Simulation summary

| compound | system | functional | remark | free energy of reaction (each gas at 1 bar, 25 °C) [eV] | free energy of reaction (each gas at 1 bar, 400 °C) [eV] | free energy of reaction (each gas at 1 bar, 900 °C) [eV] |
|---|---|---|---|---|---|---|
| InGaZnO4 (amorphous) | reaction In-O + HF → In-F + H-O of one molecule with one In-O bond, at one 2.2 Å bond chosen for a low-lying TS, where the attacked In has 5 O neighbors and the leaving O has 2 Zn and 2 In, at 103°, 104° and 105° to the bond | r²SCAN+rVV10 | this method missed its lab check on reaction energies; a learned potential made the glass; other bonds change too; the search is unsure in glasses with a metal; the molecule falls apart with no barrier; includes a lasting rearrangement of the glass | -0.66 | -0.10 | 0.63 |